{"compound": "transition state of the gas-phase ligand exchange Cu(hfac)(vtms) + AlH3 → CuH(vtms) + AlH2(hfac)", "system": "singlet path, step 2 of 2; hfac: hexafluoroacetylacetonate, vtms: vinyltrimethylsilane, SiC5H12", "method": "ωB97X-D3(BJ)", "Cu-O distance (bond that the reaction breaks) [Å]": 2.75, "Cu-O Mayer bond order (bond that the reaction breaks)": 0.00, "Al-H distance (bond that the reaction breaks) [Å]": 1.74, "Al-H Mayer bond order (bond that the reaction breaks)": 0.51, "Cu-H distance (bond that the reaction forms) [Å]": 1.69, "Cu-H Mayer bond order (bond that the reaction forms)": 0.43}
{"compound": "reactant complex of the gas-phase ligand exchange Cu(dmap)2 + BH3 → CuH(dmap) + BH2OCH(CH2N(CH3)2)(CH3)", "system": "doublet; dmap: 1-dimethylamino-2-propoxide", "method": "ωB97X-D3(BJ)", "Cu-O distance (bond that the reaction breaks) [Å]": 1.98, "Cu-O Mayer bond order (bond that the reaction breaks)": 0.90, "B-H distance (bond that the reaction breaks) [Å]": 1.25, "B-H Mayer bond order (bond that the reaction breaks)": 0.92, "Cu-H distance (bond that the reaction forms) [Å]": 2.28, "Cu-H Mayer bond order (bond that the reaction forms)": 0.09}
{"compound": "gaseous Cu(hfac)2(AsH3)", "system": "hfac: hexafluoroacetylacetonato", "method": "PBE0-D3(BJ)", "Cu-O distance (centre to ligand) [Å]": 1.926, "Cu-As distance (centre to ligand) [Å]": 2.951, "intrinsic atomic orbital charge on the central Cu [e]": 1.30, "Bader charge on the central Cu [e]": 1.26}
{"compound": "ligand-exchange reaction Cu(acac)2(g) + Zn(C2H5)2(g) → Cu(C2H5)(acac)(g) + Zn(C2H5)(acac)(g)", "system": "acac: acetylacetonate", "method": "ωB97X-D3(BJ)", "Cu-O distance (reacting bond in the first reactant) [Å]": 1.92, "Cu-O Mayer bond order (reacting bond in the first reactant)": 1.16, "Hirshfeld charge on the Cu in the first reactant [e]": 0.65, "Zn-C distance (reacting bond in the second reactant) [Å]": 1.96, "Zn-C Mayer bond order (reacting bond in the second reactant)": 0.97, "Hirshfeld charge on the Zn in the second reactant [e]": 0.48}
{"compound": "gas-phase proton-transfer reaction CuI + HCOOH → Cu(HCOO) + HI", "method": "ωB97X-D3(BJ)", "Cu-O distance (new bond in the first product) [Å]": 2.08, "Cu-O Mayer bond order (new bond in the first product)": 0.78, "Hirshfeld charge on the Cu in the first product [e]": 0.48, "H-I distance (new bond in the second product) [Å]": 1.61, "H-I Mayer bond order (new bond in the second product)": 0.99}
{"compound": "transition state of the gas-phase ligand exchange Cu(acac)2 + AlH(CH3)2 → CuH(acac) + Al(acac)(CH3)2", "system": "doublet path, step 2 of 2; acac: acetylacetonate", "method": "ωB97X-D3(BJ)", "Cu-O distance (bond that the reaction breaks) [Å]": 1.97, "Cu-O Mayer bond order (bond that the reaction breaks)": 0.37, "Al-H distance (bond that the reaction breaks) [Å]": 1.79, "Al-H Mayer bond order (bond that the reaction breaks)": 0.35, "Cu-H distance (bond that the reaction forms) [Å]": 1.58, "Cu-H Mayer bond order (bond that the reaction forms)": 0.59}
{"compound": "gaseous Cu(hfac)(PF3)", "system": "hfac: hexafluoroacetylacetonato", "method": "PBE0-D3(BJ)", "Cu-O distance (centre to ligand) [Å]": 1.942, "Cu-P distance (centre to ligand) [Å]": 2.077, "intrinsic atomic orbital charge on the central Cu [e]": 0.69, "Bader charge on the central Cu [e]": 0.65}
{"compound": "intermediate of the gas-phase ligand exchange Cu(acac)2 + AlH3 → CuH(acac) + AlH2(acac)", "system": "doublet, with both the old and the new bonds; acac: acetylacetonate", "method": "ωB97X-D3(BJ)", "Cu-O distance (bond that the reaction breaks) [Å]": 1.98, "Cu-O Mayer bond order (bond that the reaction breaks)": 0.54, "Al-H distance (bond that the reaction breaks) [Å]": 1.71, "Al-H Mayer bond order (bond that the reaction breaks)": 0.46, "Cu-H distance (bond that the reaction forms) [Å]": 1.66, "Cu-H Mayer bond order (bond that the reaction forms)": 0.51}
{"compound": "gaseous Cu(acac)(PMe3)", "system": "acac: acetylacetonato", "method": "PBE0-D3(BJ)", "Cu-O distance (centre to ligand) [Å]": 1.961, "Cu-P distance (centre to ligand) [Å]": 2.122, "intrinsic atomic orbital charge on the central Cu [e]": 0.63, "Bader charge on the central Cu [e]": 0.54}
{"compound": "the gas-phase ligand exchange Cu(acac)2 + AlH3 → CuH(acac) + AlH2(acac)", "system": "acac: acetylacetonate", "method": "ωB97X-D3(BJ)", "Cu-O distance (reacting bond in the first reactant) [Å]": 1.92, "Cu-O Mayer bond order (reacting bond in the first reactant)": 1.16, "Hirshfeld charge on the Cu in the first reactant [e]": 0.65, "Al-H distance (reacting bond in the second reactant) [Å]": 1.59, "Al-H Mayer bond order (reacting bond in the second reactant)": 0.95, "Hirshfeld charge on the Al in the second reactant [e]": 0.49}
{"compound": "gaseous Cu(acac)(PF3)⁺", "system": "doublet, cation of: (acetylacetonato)(trifluorophosphine)copper", "method": "ωB97X-D3(BJ)", "Cu-O distance (center to ligand) [Å]": 2.037, "Cu-P distance [Å]": 2.159, "O-Cu-O angle [degrees]": 89, "O-Cu-P angle [degrees]": 136}
{"compound": "gaseous Cu(OH)2⁺", "system": "triplet, cation of: dihydroxocopper", "method": "ωB97X-D3(BJ)", "Cu-O distance (center to ligand) [Å]": 1.789, "O-Cu-O angle [degrees]": 178}
{"compound": "gaseous Cu(OtBu)⁺", "system": "doublet, cation of: (tert-butoxo)copper", "method": "ωB97X-D3(BJ)", "Cu-O distance [Å]": 1.883}
{"compound": "gaseous Cu(thd)", "system": "thd: 2,2,6,6-tetramethyl-3,5-heptanedionato", "method": "PBE0-D3(BJ)", "Cu-O distance (centre to ligand) [Å]": 1.872, "intrinsic atomic orbital charge on the central Cu [e]": 0.71, "Bader charge on the central Cu [e]": 0.69}
{"compound": "gaseous Cu(acac)(CNMe)", "system": "CNMe: methyl isocyanide, acac: acetylacetonato", "method": "PBE0-D3(BJ)", "Cu-O distance (centre to ligand) [Å]": 1.949, "Cu-C distance (centre to ligand) [Å]": 1.789, "intrinsic atomic orbital charge on the central Cu [e]": 0.79, "Bader charge on the central Cu [e]": 0.74}
{"compound": "product complex of the gas-phase ligand exchange Cu(acac)2 + AlCl3 → Cu(acac)Cl + Al(acac)Cl2", "system": "doublet; acac: acetylacetonate", "method": "ωB97X-D3(BJ)", "Cu-O distance (bond that the reaction breaks) [Å]": 4.04, "Cu-O Mayer bond order (bond that the reaction breaks)": 0.00, "Al-Cl distance (bond that the reaction breaks) [Å]": 5.00, "Al-Cl Mayer bond order (bond that the reaction breaks)": 0.00, "Cu-Cl distance (bond that the reaction forms) [Å]": 2.16, "Cu-Cl Mayer bond order (bond that the reaction forms)": 0.99}
{"compound": "gaseous Cu(thd)2", "system": "thd: 2,2,6,6-tetramethyl-3,5-heptanedionato", "method": "PBE0-D3(BJ)", "Cu-O distance (centre to ligand) [Å]": 1.903, "intrinsic atomic orbital charge on the central Cu [e]": 1.28, "Bader charge on the central Cu [e]": 1.25}
{"compound": "gaseous Cu(dmap)", "system": "name: (1-dimethylamino-2-propoxo)copper", "method": "ωB97X-D3(BJ)", "Cu-O distance [Å]": 1.887, "Cu-N distance [Å]": 2.070, "N-Cu-O angle [degrees]": 96}
{"compound": "gas-phase protolysis Cu(Me-amd) + HCOOH → Cu(HCOO) + HMe-amd", "system": "HMe-amd: N,N'-dimethylacetamidine, Me-amd: N,N'-dimethylacetamidinate", "method": "ωB97X-D3(BJ)", "Cu-O distance (new bond in the first product) [Å]": 2.08, "Cu-O Mayer bond order (new bond in the first product)": 0.78, "Hirshfeld charge on the Cu in the first product [e]": 0.48, "H-N distance (new bond in the second product) [Å]": 1.00, "H-N Mayer bond order (new bond in the second product)": 0.97}
{"compound": "the gas-phase protolysis CuCl + H2O2 → Cu(OOH) + HCl", "method": "ωB97X-D3(BJ)", "Cu-O distance (new bond in the first product) [Å]": 1.82, "Cu-O Mayer bond order (new bond in the first product)": 0.86, "Hirshfeld charge on the Cu in the first product [e]": 0.43, "H-Cl distance (new bond in the second product) [Å]": 1.28, "H-Cl Mayer bond order (new bond in the second product)": 0.99}
{"compound": "transition state of the gas-phase protolysis Cu(acac)2 + HI → Cu(acac)I + Hacac", "system": "doublet path; Hacac: acetylacetone (enol), acac: acetylacetonate", "method": "ωB97X-D3(BJ)", "Cu-O distance (breaking bond) [Å]": 1.96, "Cu-O Mayer bond order (breaking bond)": 0.89, "H-I distance (breaking bond) [Å]": 2.02, "H-I Mayer bond order (breaking bond)": 0.50, "Cu-I distance (forming bond) [Å]": 3.64, "Cu-I Mayer bond order (forming bond)": 0.07}
{"compound": "gaseous Cu(OtBu)⁻", "system": "doublet, anion of: (tert-butoxo)copper", "method": "ωB97X-D3(BJ)", "Cu-O distance [Å]": 1.895}